When In3Al2Sb5 (I-4m2) is calculated with HSE06, the ρ is 5.120 g/cm^3, the avg. NN distance rNN is 2.755 Å, the a is 4.527 Å, the cell length c is 31.89 Å and the avg. NN distance at the Sb site (4 neighbors) is 2.770 Å.